Calculated properties

SnHf3O8 [Amm2] by GLLB-SC -> hole mass (harmonic mean over directions) 1.789 m_e
PbSiN2 [P3m1], -1% biaxial strain in the (0001) plane by r2SCAN+rVV10 -> volume 14.9 Å³ per atom
InZnNiP [P3m1] by r2SCAN (remark: doubtful: it includes the strain energy of another functional's geometry) -> formation energy -0.15 eV per atom
normal spinel dimagnesium titanate by PBEsol -> volume 10.5 Å³ per atom
VHfSe4 [P2/m], +0.75% biaxial strain in the (100) plane by PBEsol -> calculated band gap 0.00 eV
TaSbO5 [I4mm] by PBEsol -> electron effective mass 0.93 electron masses
ordered ZnS0.5Se0.5 [P3m1], -2.4% biaxial strain in the (0001) plane by Stillinger-Weber (force field) -> volume 20.8 Å³ per atom
TaNb3N4 [P-6m2], +0.75% uniaxial strain along [0001] by PBEsol (remark: doubtful) -> density of states within about 0.2 eV of the Fermi level 0.086 states/eV per atom
ordered Hf0.25Zr0.75N [P-6m2] by rVV10 (remark: doubtful: the k-mesh, or the interpolation on it, may be too coarse) -> density of states within about 0.2 eV of the Fermi level 0.282 states/eV per atom
ordered Sn0.2Si0.8C [R3m] by PET-OMat-S (machine-learned potential) -> volume 11.6 Å³ per atom
Mg3Zn4O7 [R3m], R3m order with 29% unlike pairs by MACE-MPA-0 (machine-learned potential) -> shear modulus (Hill average) 44.96 GPa, Young's modulus (Hill average) 120.3 GPa, elastic constant C11 203.1 GPa, elastic constant C12 92.92 GPa, elastic constant C13 76.41 GPa, elastic constant C33 215.8 GPa
w-boron nitride by PBE+D3(BJ) -> mean electronic relative permittivity 4.601; vs experiment: BN (phase not stated): electronic permittivity = 4.5
HfTi3O8 [C2/m], -3% uniaxial strain along [010] by GFN1-xTB (tight binding) -> hole mass (harmonic mean over directions) 0.851 m_e, energy relative to the unstrained cell 8.153 meV/atom, uniaxial stress, positive in tension -9.376 GPa
TiZrHfSe6 [P3m1] by rev-vdW-DF2 (remark: doubtful) -> density of states within about 0.2 eV of the Fermi level 0.154 states/eV per atom
GeBi2S2Te2, two-dimensional crystal, +0.8% uniaxial strain in its plane, at right angles to a shortest lattice vector by PBEsol (remark: doubtful) -> ionization energy 5.63 eV
rock-salt KBr [Fm-3m], at 4 GPa by PBEsol+D3(BJ) -> electron effective mass 0.34 electron masses; vs experiment: KBr (Fm-3m) at ambient pressure: electron mass = 0.7 m_e (polaron, cyclotron resonance)